ScLaS$_{3}$ (No. 62)
functional: PBE
calculated density: 4.29 g/cm³
energy relative to competing phases: 32 meV atom⁻¹
E$_{coh}$ per atom: 5.57 eV per atom

aluminium phosphate (AlPO$_{4}$) (No. 147)
functional: r²SCAN+rVV10
calculated density: 1.38 g/cm³
energy relative to competing phases: 66 meV atom⁻¹
E$_{coh}$ per atom: 5.94 eV per atom
experimental value: AlPO4 (phase not stated): density 2.56 g/cm³ (296 K)

Sr$_{3}$Li$_{3}$SbP$_{2}$ (No. 189)
functional: PBE
calculated density: 3.58 g/cm³
energy relative to competing phases: 23 meV atom⁻¹
E$_{coh}$ per atom: 3.11 eV per atom

Ni$_{12}$NaB$_{6}$ (No. 166)
functional: PBE
calculated density: 6.81 g/cm³
energy relative to competing phases: 16 meV atom⁻¹
E$_{coh}$ per atom: 5.29 eV per atom
D(E$_{F}$): 0.51 per eV per atom

GaCoZr (No. 189)
functional: PBE
calculated density: 7.79 g/cm³
energy relative to competing phases: -54 meV atom⁻¹
E$_{coh}$ per atom: 5.18 eV per atom
D(E$_{F}$): 0.69 per eV per atom

MnCs$_{2}$O$_{3}$ (No. 63)
functional: r²SCAN+U
calculated density: 4.53 g/cm³

AuAg$_{3}$O$_{2}$ (No. 166)
functional: r²SCAN+rVV10
calculated density: 8.81 g/cm³
energy relative to competing phases: 55 meV atom⁻¹
E$_{coh}$ per atom: 3.30 eV per atom

LaYbAs (P4/nmm)
functional: r²SCAN+rVV10
calculated density: 8.01 g/cm³
energy relative to competing phases: 92 meV atom⁻¹
E$_{coh}$ per atom: 4.32 eV per atom
D(E$_{F}$): 0.81 per eV per atom

TiInBr$_{3}$ (No. 12)
functional: r²SCAN+U+rVV10
calculated density: 4.47 g/cm³
energy relative to competing phases: 45 meV atom⁻¹

TaBiK$_{2}$O$_{6}$ (No. 166)
functional: r2SCAN
calculated density: 6.93 g/cm³
energy relative to competing phases: 39 meV atom⁻¹
E$_{coh}$ per atom: 4.97 eV per atom

Al$_{4}$CuAs$_{3}$S$_{2}$ (No. 119)
functional: r²SCAN+rVV10
calculated density: 3.67 g/cm³
energy relative to competing phases: 32 meV atom⁻¹
E$_{coh}$ per atom: 4.16 eV per atom

CsCrC$_{2}$O$_{6}$ (No. 148)
functional: r²SCAN+U
calculated density: 3.68 g/cm³
energy relative to competing phases: -70 meV atom⁻¹

Mn$_{2}$F$_{5}$ (No. 2)
functional: PBE
calculated density: 3.52 g/cm³
E$_{coh}$ per atom: 4.35 eV per atom
experimental value: Mn2F5 (phase not stated): density 3.86 g/cm³ (powder, directly measured, not X-ray)

Pb(SCN)2 (C2/c, No. 15)
functional: r²SCAN+rVV10
calculated density: 4.19 g/cm³
energy relative to competing phases: 250 meV atom⁻¹
E$_{coh}$ per atom: 4.85 eV per atom
experimental value: density 3.82 g/cm³ (298 K)

OsLi$_{3}$O$_{4}$ (No. 14)
functional: r2SCAN
calculated density: 6.60 g/cm³
energy relative to competing phases: 51 meV atom⁻¹
E$_{coh}$ per atom: 4.77 eV per atom

ZrSc$_{2}$As$_{2}$Se$_{2}$ (No. 11)
functional: r²SCAN+rVV10
calculated density: 5.04 g/cm³
energy relative to competing phases: 64 meV atom⁻¹
E$_{coh}$ per atom: 5.29 eV per atom
D(E$_{F}$): 0.10 per eV per atom